DFT results

tin(II) selenide (SnSe) in I4/m, No. 87, at p = 1 GPa by HSE06 hybrid DFT => calculated electronic band gap 1.25 eV [experimental value: SnSe (orthorhombic, Pnma) at ambient pressure: band gap 0.9 eV]
Ta2Co12AlGa in I4/mmm, No. 139 by MVS => calculated electronic band gap 0.00 eV
Au6Sn5 in C2/c, No. 15, +0.75% (001) biaxial strain by HSE06 hybrid DFT => calculated electronic band gap 0.00 eV
Fe3Si in Fm-3m, +1.2% uniaxial strain along [001] by GGA-PBEsol => calculated electronic band gap 0.00 eV [experimental value: unstrained Fe3Si (Fm-3m): band gap 0 eV (metallic, no gap)]
MgHg2S3 in Cc, No. 9 by r2SCAN meta-GGA => calculated electronic band gap 1.03 eV
GaAlPSb in P-4m2 by HSE06 hybrid DFT => calculated electronic band gap 1.03 eV
LaFe3O4 in Pm-3n, No. 223 by r2SCAN meta-GGA => calculated electronic band gap 0.00 eV
Hg4Zn3Se2Te5 in R3m, No. 160, [1-100], [0001] shear strain component = +3% by BLYP => calculated electronic band gap 0.00 eV
ScAlSi2 in P-3m1, No. 164, with the lattice vectors of LaAlSi2 by r2SCAN meta-GGA => calculated electronic band gap 0.00 eV
AuAgGe4P4 in P2/c, No. 13 by N12-SX => calculated electronic band gap 0.00 eV
IrRh6In in P4/mmm, No. 123, +3% uniaxial deformation along [001], cell otherwise fixed by HSE06 hybrid DFT => calculated electronic band gap 0.00 eV
ordered Ga0.625Al0.375Bi in R3m, No. 160 by TASK => calculated electronic band gap 0.00 eV
HfTiGe2O8 in I-4, No. 82, -0.8% (001) biaxial strain by WC => calculated electronic band gap 2.70 eV
Sb2Sc2Se3Te3 in R3m, No. 160, (0001) plane strained biaxially by -1.5%, remaining dimensions unchanged by HSE06+D3 => calculated electronic band gap 0.66 eV
FePt2Cd in P4/mmm, No. 123 by GGA-PBEsol => calculated electronic band gap 0.00 eV
CrNi5 in P4/mmm, No. 123 by PBEsol+DMFT => calculated electronic band gap 0.00 eV
Pb3MoO6 in C2/m, -2% biaxial strain in the (001) plane by WC => calculated electronic band gap 1.03 eV
Ta8Ge in I4/mmm, on the lattice of Ta8Sn by r2SCAN+rVV10 => calculated electronic band gap 0.00 eV
AgCu2MnSe4 in Aem2, No. 39 by HSE06 hybrid DFT => calculated electronic band gap 0.00 eV
Ag2ZnSiO4 in Pc, No. 7, -1.6% (001) biaxial strain by GGA-PBEsol => calculated electronic band gap 0.54 eV
double perovskite LiLa2TaO6 by r2SCAN+D3(BJ)-ATM => calculated electronic band gap 4.47 eV
B3Al5As3Sb5 in R3m, No. 160 by r2SCAN0+SOC (remark: doubtful: the k-points may have missed a band edge, or a crossing of bands) => calculated electronic band gap 0.68 eV
Nb6FeSb2 in P-62m, No. 189 by HSE06 hybrid DFT => calculated electronic band gap 0.00 eV
RbZnInCl6 in P312 by PBEsol+D3 => calculated electronic band gap 3.62 eV